Calculations on a surface W atom (bonded to 10 W, and to Cl of the adsorbate; level with the adsorbate-free surface's top heavy atom; one of 8 alike) beside the adsorbed product of the step MoCl4* → MoCl3* + Cl* (earlier: MoCl5 dissociates at its bond to Cl) on clean W(110) (adsorbate coverage of 0.88 per nm²) with PBEsol ΔSCF on r²SCAN+rVV10 geometries (remark: its lab check passed, but had no case like this; the product may have lower forms) yield a W 4f7/2 core-electron binding energy (CEBE) from E_F on a scale anchored to one measured line of 31.21 eV and a W 4f7/2 binding energy shift relative to the substrate peak of -0.18 eV.